Relaxed structures from a DFT study of these cases:
- C on O's site with added H near the interface of amorphous HfO2 on amorphous In3GaZn2O8
- C on O's site near the interface of amorphous HfO2 on amorphous In3GaZn2O8

They can include metastable forms and reference structures, such as a clean host or a free molecule. Learned potentials proposed many of the starting structures, and made any amorphous part.

A periodic cell (CGa10Hf40In30O159Zn20, charge +2), relaxed in r2SCAN:
260
Lattice="11 0 0 0 11 0 0 0 26.6804" pbc="T T T"
O 4.311 5.773 0.33
In 1.712 9.295 0.287
O 5.082 0.006 0.519
O 3.46 8.289 0.736
Ga 0.825 4.11 0.756
O 10.49 5.413 0.89
In 9.619 1.848 0.979
Zn 5.08 1.886 1.077
O 0.393 7.808 1.133
O 6.974 5.32 1.438
Zn 6.9 7.424 1.439
O 7.416 9.661 1.489
O 8.849 7.355 1.602
In 9.621 9.399 1.82
O 0.566 2.64 1.914
O 0.708 10.226 1.935
O 1.925 5.055 2.012
In 4.848 9.519 1.99
In 1.86 0.977 2.058
In 3.657 6.507 2.134
Zn 7.229 0.407 2.32
In 8.867 5.261 2.318
O 3.566 2.181 2.391
Ga 0.729 6.478 2.408
O 9.238 0.408 2.499
Zn 5.942 4.106 2.484
O 6.391 2.251 2.559
O 9.114 3.196 2.746
O 5.377 7.615 2.768
O 3.139 10.433 2.969
Zn 3.024 3.796 3.312
O 2.117 7.344 3.301
O 4.595 5.012 3.472
O 5.808 10.691 3.559
O 10.515 5.88 3.654
In 1.567 9.253 3.746
Zn 4.32 0.913 3.783
In 10.984 3.427 3.95
O 10.292 9.077 3.906
Zn 7.771 2.395 3.989
O 0.718 1.286 4.215
O 7.892 5.586 4.225
In 9.984 0.124 4.531
In 5.795 6.549 4.654
In 9.256 7.349 4.66
O 1.866 3.846 4.845
O 7.301 8.062 4.856
O 8.041 0.652 4.974
In 6.678 9.911 5.33
O 3.567 1.413 5.432
O 9.788 3.611 5.615
O 7.068 3.032 5.697
O 3.883 6.853 5.704
Ga 8.075 4.608 5.838
O 1.895 9.163 5.801
In 1.595 1.363 6.162
In 2.66 5.21 6.226
O 6.311 5.447 6.342
O 4.759 9.703 6.298
O 10.783 0.053 6.497
O 9.895 7.931 6.54
Ga 3.431 8.416 6.533
Ga 4.282 0.421 6.816
Zn 5.502 3.517 6.835
Zn 0.333 9.145 6.941
In 7.639 1.368 7.011
O 7.491 10.288 7.221
O 5.583 1.517 7.444
O 8.817 5.29 7.419
O 1.004 5.52 7.389
O 3.838 4.143 7.51
In 10.572 3.957 7.621
O 2.746 0.393 7.803
O 0.905 2.305 7.92
Ga 9.101 7.047 7.9
O 9.13 2.273 8.08
Zn 6.444 5.976 8.154
O 3.027 8.085 8.346
In 10.412 0.546 8.521
O 7.515 7.517 8.725
O 6.406 4.001 8.763
O 0.58 9.688 8.842
Zn 1.276 6.447 9.024
In 7.072 9.613 9.12
O 10.341 6.996 9.258
In 2.677 9.963 9.349
Zn 2.163 2.019 9.386
Zn 5.441 1.179 9.458
In 4.422 4.34 9.551
O 4.914 10.252 9.583
O 7.321 1.062 9.652
In 8.104 3.33 9.713
O 9.132 9.957 9.721
O 10.157 4.23 9.755
O 5.342 6.301 9.825
O 4.059 2.365 9.935
O 2.703 5.465 10.149
Ga 10.566 8.723 10.226
In 3.626 7.334 10.3
O 10.567 1.15 10.47
O 1.312 7.705 10.654
O 2.373 0.42 10.76
Ga 9.851 5.869 10.79
O 8.079 5.182 11.092
In 6.989 6.943 11.092
O 6.598 8.963 11.137
In 8.64 0.54 11.175
O 1.76 2.933 11.201
O 9.158 7.583 11.374
In 10.717 3.004 11.554
O 3.487 8.911 11.597
Ga 5.069 9.935 11.56
O 8.629 2.636 11.664
Zn 0.81 0.307 11.847
In 3.606 1.84 11.974
O 10.957 9.568 12.001
O 5.411 0.693 12.143
In 2.175 4.77 12.111
O 10.969 5.18 12.15
O 4.151 3.958 12.269
In 1.505 8.204 12.708
Zn 8.148 4.193 12.827
O 5.723 6.449 12.801
O 8.178 10.642 12.959
O 10.855 1.443 13.13
In 9.278 8.755 13.089
Ga 5.065 4.904 13.537
O 2.364 6.381 13.48
O 5.206 9.703 13.621
O 2.688 0.96 13.655
C 6.552 3.486 13.695
O 6.493 2.25 13.82
O 10.787 7.468 13.877
Hf 6.528 0.205 14.044
O 1.302 3.831 13.952
Zn 5.909 7.907 14.029
O 9.281 4.686 14.337
O 7.795 8.132 14.325
Zn 3.418 10.259 14.323
Hf 0.14 5.562 14.355
Zn 9.749 0.777 14.659
Hf 1.188 1.977 14.694
O 2.222 8.71 14.673
O 4.365 5.29 15.252
O 8.086 0.387 15.402
Hf 3.079 6.964 15.439
O 0.411 10.939 15.389
Zn 8.48 6.848 15.481
O 10.362 2.498 15.619
O 4.868 7.958 15.699
O 4.77 2.374 15.875
O 1.531 5.752 15.993
O 5.798 10.834 16.119
Hf 5.742 4.02 16.203
O 7.173 5.499 16.181
O 3.054 10.559 16.25
O 10.056 5.989 16.251
O 2.244 2.226 16.403
O 7.455 2.838 16.395
Hf 9.193 3.959 16.359
Hf 1.255 9.732 16.668
Hf 4.167 0.97 17.032
O 7.577 7.888 17.11
Hf 5.765 8.974 17.16
Hf 7.737 0.955 17.29
O 2.423 7.824 17.332
O 10.726 8.313 17.401
O 10.946 4.112 17.674
Hf 0.591 6.447 17.69
O 9.427 10.701 17.693
Hf 1.775 3.331 17.944
O 5.592 4.466 18.197
O 8.483 4.687 18.228
Hf 7.05 6.115 18.179
O 9.16 2.068 18.321
O 5.917 1.317 18.382
O 5.277 7.421 18.442
Hf 8.983 8.84 18.372
O 4.43 9.99 18.468
O 7.159 10.036 18.501
O 1.266 10.723 18.464
O 3.409 2.124 18.688
O 2.095 5.175 18.76
O 0.864 2.116 19.208
Hf 10.412 0.579 19.273
Hf 3.54 8.185 19.393
Hf 9.871 3.701 19.481
O 10.603 5.952 19.521
O 8.224 7.199 19.494
Hf 5.231 2.954 19.583
O 1.461 7.767 19.792
O 9.959 9.506 20.031
Hf 5.876 10.686 20.037
Hf 2.452 0.759 20.095
O 6.877 2.736 20.532
O 4.537 1.121 20.714
O 8.612 4.616 20.747
Hf 1.453 5.806 20.662
O 3.603 6.604 20.652
O 2.696 9.792 20.731
O 9.77 1.963 20.756
O 5.032 9.065 20.89
O 0.621 0.228 21.026
O 0.383 4.036 21.04
Hf 9.241 6.436 21.145
O 4.337 3.819 21.152
Hf 0.678 9.123 21.227
O 7.309 10.736 21.363
O 2.291 2.006 21.709
O 0.054 7.037 21.912
Hf 0.281 2.196 22.109
O 8.016 7.701 22.122
Hf 7.487 3.655 22.157
Hf 4.323 5.608 22.306
O 6.349 5.347 22.367
O 2.197 5.682 22.543
Hf 3.872 9.21 22.613
Hf 4.131 2.215 22.695
Hf 8.191 9.622 22.68
O 1.944 8.62 22.829
O 10.202 9.463 22.813
O 4.185 0.103 23.115
O 8.765 5.374 23.11
O 6.175 2.442 23.27
O 8.907 2.665 23.326
O 4.775 7.459 23.287
O 3.989 4.098 23.637
O 0.59 0.72 23.744
O 0.44 3.299 23.829
Hf 7.217 6.689 23.837
Hf 1.306 6.927 23.849
O 7.242 8.744 24.266
O 8.607 10.991 24.266
O 3.207 1.885 24.574
Hf 9.731 4.234 24.58
Hf 7.508 1.753 24.726
Hf 10.489 10.292 24.72
O 6.116 0.251 24.931
O 10.886 5.96 24.9
O 3.717 9.256 24.865
O 5.71 5.835 24.987
O 2.783 6.347 25.032
Hf 4.113 0.165 25.29
Hf 1.166 1.921 25.298
O 0.571 8.545 25.253
O 8.024 3.573 25.509
O 8.356 6.361 25.51
Hf 3.849 4.339 25.619
Hf 4.446 7.432 25.626
Hf 7.253 9.937 26.106
O 10.842 0.588 26.232
O 10.582 3.136 26.204
O 9.267 9.193 26.229
O 5.29 3.163 26.345
O 2.15 3.552 26.288
Zn 6.733 4.75 26.307
Hf 10.002 7.159 26.37
O 2.382 0.356 26.529
O 6.038 8.304 26.551
O 7.913 1.004 26.665

A periodic cell (CGa10Hf40In30O159Zn20, charge +1, net moment 1 μB), relaxed in r2SCAN:
260
Lattice="11 0 0 0 11 0 0 0 26.6804" pbc="T T T"
O 4.334 5.76 0.306
In 1.731 9.281 0.273
O 5.106 0.009 0.496
Ga 0.829 4.113 0.749
O 3.481 8.28 0.715
O 10.494 5.414 0.885
In 9.621 1.851 0.968
Zn 5.097 1.881 1.086
O 0.406 7.805 1.122
O 7.011 5.311 1.418
Zn 6.907 7.402 1.418
O 7.41 9.682 1.48
O 8.852 7.359 1.569
In 9.614 9.4 1.8
O 0.59 2.636 1.911
O 0.704 10.231 1.902
In 1.879 0.975 2.012
O 1.942 5.075 1.977
In 4.873 9.518 1.963
In 3.671 6.513 2.109
Zn 7.231 0.414 2.344
In 8.891 5.267 2.333
O 3.589 2.165 2.412
Ga 0.743 6.482 2.407
O 9.24 0.412 2.482
O 6.442 2.269 2.525
Zn 5.959 4.114 2.463
O 5.394 7.615 2.748
O 9.147 3.2 2.756
O 3.14 10.423 2.918
Zn 3.046 3.81 3.276
O 2.131 7.361 3.282
O 4.62 5.022 3.447
O 10.515 5.925 3.65
O 5.787 10.703 3.556
In 1.547 9.266 3.699
Zn 4.257 0.869 3.831
O 10.274 9.082 3.885
Zn 7.776 2.436 3.992
In 0.018 3.381 3.975
O 0.721 1.257 4.239
O 7.9 5.593 4.235
In 9.96 0.123 4.513
In 5.793 6.563 4.656
In 9.252 7.363 4.669
O 1.881 3.939 4.774
O 7.301 8.085 4.834
O 8.021 0.675 4.952
In 6.658 9.924 5.323
O 3.525 1.314 5.501
O 9.814 3.635 5.623
O 3.855 6.885 5.64
O 7.077 3.067 5.706
O 1.883 9.301 5.747
Ga 8.103 4.629 5.863
In 1.574 1.111 6.215
In 2.641 5.242 6.211
O 4.77 9.674 6.328
O 6.34 5.501 6.364
Ga 3.379 8.436 6.5
O 10.702 10.994 6.49
O 9.928 7.883 6.554
Ga 4.281 0.369 6.912
Zn 5.519 3.551 6.862
In 7.641 1.383 7.001
Zn 0.355 9.114 6.958
O 7.495 10.3 7.201
O 5.58 1.534 7.424
O 3.854 4.207 7.493
O 8.848 5.252 7.462
O 1.052 5.491 7.475
In 10.627 3.931 7.645
O 2.763 0.251 7.923
O 0.91 2.211 7.91
Ga 9.189 6.988 7.943
O 9.14 2.285 8.061
Zn 6.391 6.019 8.184
O 2.865 8.031 8.224
In 10.375 0.535 8.516
O 6.369 4.044 8.787
O 7.578 7.484 8.757
O 0.531 9.709 8.832
Zn 1.532 6.659 8.987
In 7.058 9.575 9.078
Zn 2.208 1.841 9.339
O 10.453 6.961 9.288
Zn 5.455 1.242 9.442
In 4.347 4.414 9.538
In 2.675 9.695 9.522
O 7.336 1.163 9.632
O 5.028 10.291 9.569
In 8.066 3.334 9.718
O 9.082 9.956 9.706
O 10.104 4.199 9.778
O 4.041 2.402 9.906
O 5.329 6.361 9.883
Ga 10.55 8.734 10.21
O 2.707 5.587 10.268
O 10.526 1.121 10.47
O 1.378 7.984 10.67
O 2.405 0.36 10.772
Ga 9.842 5.835 10.792
In 7.065 6.958 11.039
In 8.592 0.507 11.161
O 1.721 2.883 11.19
O 8.063 5.152 11.221
In 3.853 7.062 11.234
O 6.701 9.003 11.198
O 9.194 7.581 11.331
In 10.678 2.967 11.526
Ga 5.189 10.044 11.522
O 3.613 9.044 11.604
O 8.607 2.592 11.677
Zn 0.809 0.317 11.805
In 3.616 1.872 11.947
O 10.833 9.638 12.025
O 5.504 0.817 12.118
In 2.089 4.705 12.136
O 4.086 4.016 12.216
O 10.954 5.179 12.164
O 5.494 6.609 12.667
In 1.364 8.271 12.742
Zn 7.998 3.936 12.928
In 9.178 8.791 13.04
O 8.153 10.753 13.027
O 10.87 1.431 13.125
O 2.63 6.532 13.198
Ga 5.043 4.968 13.461
O 2.74 1.034 13.673
O 5.251 9.864 13.677
O 10.72 7.452 13.84
C 6.364 3.563 13.899
O 1.277 3.864 14.006
Zn 5.876 8.033 13.978
Hf 6.462 0.429 14.08
O 7.751 7.909 14.141
O 9.231 4.582 14.348
Hf 0.006 5.535 14.332
Zn 3.405 10.307 14.314
O 5.785 2.402 14.409
Zn 9.724 0.697 14.64
O 2.218 8.74 14.608
Hf 1.151 1.96 14.685
O 4.322 5.343 15.187
O 8.042 0.405 15.438
Hf 3.106 7.03 15.378
O 0.402 10.893 15.359
Zn 8.447 6.859 15.497
O 10.34 2.421 15.616
O 4.883 8.041 15.665
O 1.493 5.888 15.826
O 5.71 0.065 16.136
Hf 5.769 4.048 16.086
O 7.137 5.549 16.212
O 10.02 5.969 16.219
O 3.051 10.524 16.256
O 2.234 2.057 16.398
Hf 9.203 3.9 16.369
O 7.417 2.846 16.497
Hf 1.246 9.745 16.703
O 7.601 7.985 17.046
O 4.468 2.965 17.084
Hf 4.109 0.93 17.164
Hf 5.779 9.031 17.159
Hf 7.731 0.977 17.34
O 2.432 7.835 17.289
O 10.733 8.294 17.389
O 0.064 4.112 17.57
Hf 0.616 6.416 17.619
O 9.45 10.733 17.696
Hf 1.903 3.279 17.912
O 8.6 4.733 18.186
Hf 7.128 6.12 18.174
O 9.189 2.111 18.293
O 5.752 4.702 18.364
O 5.292 7.562 18.413
Hf 9.003 8.868 18.358
O 5.923 1.284 18.477
O 4.404 10.1 18.464
O 7.163 10.068 18.491
O 1.254 10.732 18.491
O 2.138 5.165 18.701
O 3.287 1.97 18.864
O 0.813 2.187 19.187
Hf 10.426 0.616 19.276
Hf 5.179 3.054 19.381
Hf 9.986 3.725 19.434
Hf 3.554 8.23 19.395
O 10.662 5.925 19.482
O 8.298 7.236 19.477
O 1.481 7.774 19.774
O 9.967 9.518 20.03
Hf 5.883 10.758 20.074
Hf 2.436 0.738 20.23
O 6.776 2.78 20.462
Hf 1.501 5.807 20.613
O 3.635 6.621 20.595
O 9.748 2.005 20.741
O 8.658 4.604 20.688
O 4.516 1.089 20.803
O 2.683 9.765 20.764
O 5.026 9.096 20.873
O 0.575 0.239 21.061
O 4.285 3.821 21.062
O 0.408 4.057 21.06
Hf 9.277 6.417 21.122
Hf 0.667 9.108 21.225
O 7.338 10.755 21.381
O 2.257 2.018 21.789
O 0.081 7.032 21.879
Hf 0.228 2.223 22.137
Hf 7.513 3.611 22.053
O 8.032 7.679 22.091
Hf 4.361 5.576 22.223
O 6.384 5.306 22.327
O 2.242 5.702 22.503
Hf 3.881 9.193 22.62
Hf 4.154 2.221 22.653
Hf 8.21 9.594 22.667
O 1.948 8.617 22.842
O 10.217 9.432 22.821
O 4.158 0.093 23.13
O 8.807 5.371 23.064
O 6.209 2.428 23.227
O 8.96 2.655 23.284
O 4.795 7.434 23.254
O 4.032 4.108 23.596
O 0.581 0.733 23.746
O 0.455 3.326 23.846
Hf 7.244 6.657 23.802
Hf 1.336 6.909 23.829
O 8.625 10.973 24.242
O 7.263 8.716 24.251
O 3.239 1.914 24.579
Hf 9.727 4.256 24.568
Hf 7.538 1.742 24.675
Hf 10.503 10.289 24.72
O 6.134 0.247 24.9
O 10.917 5.958 24.895
O 3.752 9.243 24.859
O 5.748 5.827 24.971
O 2.804 6.334 25.019
O 0.583 8.541 25.25
Hf 4.128 0.173 25.269
Hf 1.177 1.933 25.288
O 8.023 3.562 25.464
O 8.401 6.317 25.468
Hf 3.857 4.323 25.584
Hf 4.477 7.413 25.601
Hf 7.259 9.944 26.092
O 10.857 0.593 26.229
O 10.583 3.141 26.203
O 9.273 9.192 26.218
O 2.159 3.557 26.284
Zn 6.737 4.721 26.297
O 5.29 3.167 26.354
Hf 10.021 7.155 26.359
O 2.397 0.35 26.511
O 6.056 8.3 26.542
O 7.936 1.003 26.622

A periodic cell (CGa10Hf40In30O159Zn20, net moment 2 μB), relaxed in r2SCAN:
260
Lattice="11 0 0 0 11 0 0 0 26.6804" pbc="T T T"
O 4.322 5.749 0.295
In 1.728 9.277 0.278
O 5.102 10.995 0.478
Ga 0.814 4.112 0.743
O 3.484 8.273 0.702
O 10.464 5.396 0.854
In 9.607 1.849 0.967
Zn 5.091 1.869 1.084
O 0.415 7.778 1.105
O 6.998 5.305 1.41
Zn 6.9 7.398 1.413
O 8.847 7.355 1.545
O 7.396 9.681 1.47
In 9.607 9.391 1.802
O 0.568 2.631 1.89
O 0.698 10.214 1.896
In 1.852 0.973 2.047
O 1.93 5.07 1.97
In 4.865 9.518 1.968
In 3.672 6.502 2.105
In 8.882 5.265 2.325
Zn 7.232 0.396 2.382
O 3.578 2.16 2.401
Ga 0.748 6.482 2.413
O 9.236 0.402 2.474
O 6.43 2.254 2.522
Zn 5.963 4.106 2.478
O 9.132 3.196 2.748
O 5.393 7.61 2.735
O 3.134 10.419 2.918
Zn 3.04 3.802 3.282
O 2.138 7.359 3.28
O 4.612 5.016 3.446
O 10.512 5.909 3.64
O 5.779 10.689 3.565
In 1.549 9.261 3.72
Zn 4.261 0.874 3.823
O 10.274 9.068 3.882
Zn 7.771 2.437 3.991
In 0.003 3.393 3.973
O 0.724 1.262 4.219
O 7.89 5.585 4.229
In 9.964 0.114 4.512
In 5.789 6.56 4.656
In 9.253 7.357 4.682
O 1.875 3.922 4.783
O 7.297 8.075 4.842
O 8.018 0.672 4.946
In 6.66 9.916 5.338
O 3.531 1.321 5.494
O 9.808 3.648 5.632
O 7.07 3.068 5.705
O 3.861 6.881 5.65
O 1.894 9.28 5.768
Ga 8.098 4.633 5.866
In 1.575 1.159 6.206
In 2.636 5.241 6.209
O 6.337 5.497 6.37
O 4.776 9.672 6.354
O 10.72 0.01 6.49
Ga 3.39 8.427 6.521
O 9.925 7.897 6.567
Ga 4.279 0.375 6.905
Zn 5.513 3.553 6.859
In 7.644 1.387 6.99
Zn 0.358 9.126 6.96
O 7.509 10.304 7.213
O 5.581 1.535 7.432
O 3.842 4.193 7.495
O 8.839 5.263 7.473
O 1.051 5.503 7.481
In 10.622 3.945 7.649
O 2.765 0.275 7.927
O 0.907 2.229 7.921
Ga 9.189 6.997 7.953
O 9.132 2.291 8.072
Zn 6.397 6.025 8.185
O 2.89 8.028 8.257
In 10.377 0.543 8.515
O 6.364 4.052 8.795
O 7.577 7.49 8.775
O 0.539 9.714 8.842
Zn 1.534 6.667 8.988
In 7.059 9.588 9.088
Zn 2.217 1.852 9.336
O 10.456 6.968 9.301
Zn 5.449 1.246 9.437
In 4.343 4.423 9.529
In 2.681 9.714 9.519
O 5.019 10.294 9.591
O 7.327 1.157 9.651
In 8.06 3.333 9.72
O 9.087 9.956 9.721
O 10.099 4.207 9.789
O 4.044 2.412 9.921
O 5.324 6.371 9.884
Ga 10.557 8.739 10.216
O 2.705 5.589 10.279
O 10.528 1.126 10.473
O 1.389 7.987 10.686
O 2.409 0.369 10.78
Ga 9.84 5.84 10.802
In 7.06 6.964 11.036
In 8.596 0.509 11.167
O 1.722 2.89 11.204
O 8.059 5.157 11.236
In 3.842 7.085 11.216
O 6.701 9.011 11.218
O 9.191 7.583 11.341
In 10.678 2.973 11.522
Ga 5.188 10.052 11.534
O 8.609 2.595 11.684
O 3.611 9.057 11.651
Zn 0.808 0.32 11.802
In 3.614 1.877 11.955
O 10.834 9.643 12.036
O 5.502 0.823 12.141
In 2.089 4.713 12.145
O 4.078 4.013 12.244
O 10.954 5.186 12.176
O 5.48 6.615 12.669
In 1.364 8.281 12.755
Zn 7.996 3.94 12.929
In 9.172 8.795 13.042
O 8.16 10.763 13.041
O 10.872 1.435 13.127
O 2.614 6.536 13.226
Ga 5.045 4.975 13.466
O 2.739 1.036 13.683
O 5.258 9.871 13.702
C 6.366 3.569 13.907
O 10.715 7.461 13.855
O 1.275 3.869 14.019
Zn 5.873 8.034 13.974
Hf 6.461 0.44 14.086
O 7.747 7.916 14.152
Hf 0.009 5.543 14.338
Zn 3.405 10.306 14.312
O 5.781 2.414 14.428
O 9.229 4.593 14.354
Zn 9.719 0.696 14.63
O 2.206 8.747 14.633
Hf 1.148 1.964 14.684
O 4.322 5.342 15.196
O 8.042 0.413 15.444
Hf 3.104 7.025 15.379
O 0.396 10.895 15.361
Zn 8.449 6.855 15.494
O 10.333 2.422 15.615
O 4.88 8.04 15.666
O 1.493 5.888 15.839
O 5.713 0.075 16.145
Hf 5.766 4.05 16.091
O 7.135 5.552 16.212
O 10.021 5.972 16.227
O 3.053 10.528 16.257
O 2.23 2.055 16.4
Hf 9.202 3.901 16.368
O 7.415 2.851 16.506
Hf 1.248 9.743 16.692
O 7.599 7.986 17.046
O 4.458 2.973 17.091
Hf 4.107 0.933 17.165
Hf 5.777 9.032 17.157
Hf 7.728 0.979 17.344
O 2.438 7.835 17.3
O 10.734 8.297 17.388
O 0.063 4.109 17.57
Hf 0.616 6.42 17.628
O 9.445 10.733 17.696
Hf 1.903 3.279 17.911
O 8.599 4.733 18.184
Hf 7.129 6.12 18.173
O 9.189 2.11 18.293
O 5.751 4.705 18.365
O 5.292 7.564 18.413
Hf 9.001 8.868 18.355
O 5.919 1.286 18.479
O 4.402 10.1 18.462
O 7.16 10.069 18.491
O 1.252 10.729 18.486
O 2.138 5.163 18.703
O 3.284 1.968 18.864
O 0.813 2.184 19.183
Hf 10.426 0.614 19.272
Hf 5.174 3.056 19.382
Hf 9.986 3.722 19.433
Hf 3.546 8.228 19.386
O 10.658 5.919 19.48
O 8.3 7.235 19.474
O 1.472 7.768 19.767
O 9.963 9.518 20.027
Hf 5.879 10.758 20.073
Hf 2.433 0.735 20.229
O 6.773 2.785 20.457
Hf 1.497 5.803 20.614
O 3.631 6.624 20.591
O 9.748 2 20.736
O 8.653 4.599 20.679
O 4.514 1.089 20.8
O 2.68 9.76 20.754
O 5.026 9.097 20.87
O 0.573 0.233 21.058
O 4.275 3.822 21.055
O 0.405 4.055 21.056
Hf 9.274 6.411 21.124
Hf 0.663 9.104 21.222
O 7.338 10.757 21.373
O 2.251 2.016 21.784
O 0.078 7.029 21.874
Hf 0.222 2.217 22.141
Hf 7.51 3.613 22.052
O 8.029 7.676 22.082
Hf 4.356 5.577 22.222
O 6.378 5.305 22.317
O 2.238 5.702 22.499
Hf 3.88 9.188 22.617
Hf 4.149 2.219 22.651
Hf 8.211 9.592 22.657
O 1.947 8.614 22.833
O 10.219 9.425 22.814
O 4.144 0.092 23.12
O 8.8 5.366 23.051
O 6.204 2.425 23.213
O 4.798 7.43 23.243
O 8.962 2.653 23.272
O 4.028 4.106 23.587
O 0.574 0.731 23.741
O 0.454 3.326 23.837
Hf 7.236 6.658 23.799
Hf 1.331 6.91 23.829
O 7.26 8.719 24.234
O 8.627 10.973 24.221
O 3.237 1.917 24.572
Hf 9.724 4.252 24.566
Hf 7.535 1.734 24.664
Hf 10.497 10.282 24.721
O 3.758 9.237 24.845
O 6.128 0.243 24.883
O 10.912 5.954 24.881
O 5.742 5.819 24.962
O 2.801 6.33 25.006
O 0.581 8.536 25.241
Hf 4.12 0.168 25.265
Hf 1.169 1.921 25.293
O 8.005 3.565 25.438
O 8.398 6.316 25.448
Hf 3.848 4.311 25.578
Hf 4.474 7.407 25.602
Hf 7.249 9.944 26.089
O 10.848 0.581 26.222
O 10.568 3.124 26.182
O 9.263 9.188 26.203
O 5.279 3.151 26.338
O 2.142 3.56 26.269
Zn 6.721 4.707 26.296
Hf 10.015 7.15 26.353
O 2.388 0.345 26.489
O 6.066 8.283 26.517
O 7.934 1.001 26.597
